First-principles data

Calculations on Co2Nb4MoSe12 (C2/m) with r2SCAN+rVV10 yield a net magnetic moment μ of 0.00 μ_B/atom. Calculations on CrTiO4 (P21/c) with r2SCAN+U yield a net magnetic moment μ of 0.33 μ_B/atom. Calculations on SrMn3(AsO4)3 (Imma) with r2SCAN+U yield a net magnetic moment μ of 0.00 μ_B/atom. Calculations on K4CrNp3S8 (R-3m) with r2SCAN+rVV10 yield a net magnetic moment μ of 0.94 μ_B/atom.